DFT results

Pb<sub>2</sub>ClF<sub>5</sub> (I4mm, no. 107) by PET-MAD-S 1.6 (machine-learned potential) -> enthalpy of formation -2.1 eV atom⁻¹
La<sub>2</sub>AuGe (P4/mmm, no. 123) by OFR2 (remark: doubtful: it includes the strain energy of another functional's geometry) -> enthalpy of formation -0.8 eV atom⁻¹